Task: estimate the HSE06 on r²SCAN geometries result for an O atom (bonded to 2 In and 1 Ga; 3.86 Å from the defect) at interstitial H (charge +1; as a hydroxyl; nearest metals In at 2.3 Å, Ga at 2.4 Å, In at 2.5 Å, Ga at 2.6 Å and Ga at 2.9 Å) in amorphous InGaZnO4 (remark: such values missed their lab check; a learned potential made the glass).
Answer: ¹⁷O QCC (C_Q) 5.27 MHz